formula & symmetry & system & functional & remark & result \\
\hline
gaseous WO2(NEt2)2 & - & name: bis(diethylamido)dioxotungsten & ωB97M-V without VV10//ωB97X-D3(BJ) & - & dipole moment 5.13 D \\
thermal ALD of Rh on Rh(111) from [RhCl(PF3)2]2, then Zn(C2H5)2 & - & doses: 10 Pa for 2 s then 100 Pa for 10 s, with 5 s purges & a mean-field microkinetic model on r²SCAN+rVV10//rev-vdW-DF2 (worse than guessing on published processes) & this model missed its lab check; saturation is unsure, as dense layers rebuild the surface; the slab's lower magnetic state isn't used; unlimited, CVD-like growth from an endless supply of gas, off the film's composition, with solid C favoured; the co-reactant alone keeps depositing its own metal; the outcome rests on a by-product's vapour pressure, which is very unsure & net Rh growth per cycle (300 °C) 52 atoms/nm² \\
Os & P6$_{3}$/mmc, hexagonal & interstitial N (N$_\text{i}$), preferred site, N with 4 Os nearest neighbors, NH$_{3}$ as N source and H$_{2}$ as by-product & RPBE on rescaled r²SCAN geometries & the same calculation in r2SCAN missed its lab check on heats of solution & solution energy (without zero-point energy) 4.30 eV; solution energy (with zero-point energy from r2SCAN) 3.94 eV \\
alpha-Al2O3 & R-3c & F on O's site next to Ge on Al's site, charge -1, spin 1/2, about C1 symmetry, nucleus: F with 3 Al at 1.80 to 2.02 Å, part of the defect, 2.24 Å from the atom with the most spin & r²SCAN on HSE06 geometries & this charge is never the stable one & net spin on the atom (in its Voronoi cell) 0.015 electrons \\
surface obtained by adding 7.6 F atoms per nm² to bare Mo(100) & - & recoil ejection of MoF from the surface, kick along the outward normal to the group MoF as a whole with ligands that it shared with its neighbours, which has 8 Mo-Mo and 1 F-Mo bonds to the surface and whose Mo lies 1.60 Å below the highest atom, 0.79 nm² cell at 0 K & PBEsol on r²SCAN geometries & the same calculation in r2SCAN missed its lab check on differences between elements' cohesive energies & frozen-atom removal energy (to take neutral MoF far away with every atom frozen) 8.39 eV \\
surface step SiH$_{3}$CH$_{3}$* → SiH$_{2}$CH$_{3}$* + H* on the Ni termination of δ-Ni$_{2}$Si(100) (cell axes b < a < c) covered beforehand with 2.9 CH$_{2}$CHCH$_{2}$ per nm² & - & surface cell area 1.05 nm² & RPBE//rev-vdW-DF2 & the layer rearranges into a higher form than its reference, and a lower one may exist; the top lies below the separated reactants or products & activation barrier from the adsorbed reactant 0.02 eV; reverse activation barrier from the separately adsorbed products -0.02 eV; energy of the transition state relative to the gas-phase reactant -0.25 eV; energy of the transition state less that on the clean surface, both relative to the gas 0.62 eV \\
monoclinic ZrO$_{2}$ & P2$_{1}$/c, monoclinic & Sr–Si complex (Sr$_\text{Zr}$–Si$_\text{Zr}$), charge -2, C1 symmetry, atom: the defect's Si, with 4 O as neighbours & r²SCAN & the structure may be metastable in r2SCAN & on-site force constant (stiffest axis, with all other atoms held) 52.2 eV/Å²; on-site force constant (middle axis, with all other atoms held) 42.3 eV/Å²; on-site force constant (softest axis, with all other atoms held) 30.7 eV/Å² \\
HfZrO4 & P21 & Li on Zr's site, an ordered alloy & r²SCAN & - & Bader charge of the Li atom (defect charge +2) 0.90 e; Bader charge of the Li atom (defect charge +1) 0.91 e; Bader charge of the Li atom (defect charge -1) 0.91 e; Bader charge of the Li atom (defect charge -3) 0.92 e \\
In_Hf near the a-HfO$_{2}$/a-InGaZn$_{4}$O$_{7}$ interface & - & 2.6 Å deep in the a-HfO$_{2}$ layer measured from interface 1, bonded to 7 O & HSE & one site in one model; shallow levels aren't counted; includes a wider rearrangement of the stack & stable charge with the Fermi level at the VBM of amorphous InGaZn4O7 1 e; stable charge with the Fermi level at the CBM of amorphous InGaZn4O7 -1 e \\
4H-SiC & - & vacancy–S complex (Vac$_\text{Si}$–S$_\text{C}$), hk pair with h on the Si sublattice and k on the C sublattice, net magnetic moment 1 μB when the charge is +1 and 2 μB when it is 0 & DD-r²SCAN & the spin is unsure; may be a broken-symmetry spin state; such values missed their lab check & vertical emission energy if radiative (electron capture at charge +1) 1.64 eV; vertical photoionization energy (electron release from charge 0) 2.38 eV; vertical emission energy if radiative (hole capture at charge 0) 1.12 eV; vertical photoionization energy (hole release from charge +1) 1.86 eV \\
the reaction SiCl4* → SiCl3* + Cl* on Si-terminated IrSi(011) (axes b < a < c) precovered with 5.1 F per nm² & - & 1.57 nm² cell & r²SCAN+rVV10//rev-vdW-DF2 & the same calculation in rev-vdW-DF2 missed its lab check on clean surfaces' barriers; the barrier may be too high, as the path starts above the reactants' lowest state; the surface itself rearranges; the layer rearranges into a higher form than its reference, and a lower one may exist & activation barrier from the adsorbed reactant 2.20 eV; energy of the transition state relative to the gas-phase reactant 1.64 eV; energy of the transition state less that on the clean surface, both relative to the gas 1.35 eV \\
the transition state of the gas-phase ligand exchange TaH2(CH3O)3 + AlH3 → TaH3(CH3O)2 + AlH2(CH3O) & - & singlet path & ωB97X-D3(BJ) & - & Al-O distance (forming bond) 2.37 Å; Al-O Mayer bond order (forming bond) 0.19 \\
bare Ta(110) substrate & - & ordered monolayer of the phosphonic acid C10H6F17O3P (R-PO(OH)2 → RPO3* + H2, R = 1H,1H,2H,2H-perfluorodecyl), 3.72 molecules/nm², 2 per cell & optB88-vdW on rev-vdW-DF2 geometries & not checked against measurements; noisy by about 0.05 eV & work function of the uncoated surface 4.99 eV \\
the reaction SiH3Cl* → SiH2Cl* + H* on Si-terminated CoSi2(111) precovered with 3.4 acac per nm² & - & 1.49 nm² cell, acac: acetylacetonate & harmonic transition-state theory on r²SCAN+rVV10//rev-vdW-DF2 & the same calculation in rev-vdW-DF2 missed its lab check on clean surfaces' barriers; the layer has a lower arrangement that the search missed; a lower path, on which other bonds change too, may exist; a lower path may have been missed; DFT didn't follow the whole path & log10 of the forward rate constant in s⁻¹ (200 °C) 0.4; log10 of the forward rate constant in s⁻¹ (300 °C) 2.2; log10 of the forward rate constant in s⁻¹ (400 °C) 3.5; log10 of the reaction probability per collision from the gas (300 °C, if the layer doesn't block it) -10.8 \\
zinc-blende ZnS & F-43m & Cu on Zn's site & r²SCAN with HSE06 band edges + a polaron self-interaction correction & this method missed its lab check on levels & zero phonon line (electron capture at charge 0) 1.86 eV; relaxation energy (electron capture at charge 0) 0.24 eV; mean phonon energy (electron capture at charge 0) 26 meV; lower bound on the Huang Rhys factor (electron capture at charge 0) 9.5; classical barrier to nonradiative capture (electron capture at charge 0) 2.66 eV; emission width at 300 K (electron capture at charge 0) 0.28 eV \\
interstitial Cl in amorphous In-Ga-Zn-O with an In:Ga:Zn atomic ratio of 3:2:1 & - & where the charge -1 state is a chloride ion with Cl bound to one In at 2.60 Å and another at 2.69 Å, Fermi energy at the conduction band edge, relative to half a Cl$_{2}$ molecule & DD-PBE0 & a learned potential made the glass; not checked against measurements; one site in one model; includes a lasting rearrangement of the glass & formation energy (charge -1) -1.39 eV \\